formula  space group  system  method  unpaired electron count at charge +1  unpaired electron count at charge 0  unpaired electron count at charge -1
palladium diphosphide (PdP2)  No. 15  point defect O_P  r²SCAN with HSE06 band edges  0.00  1  0.00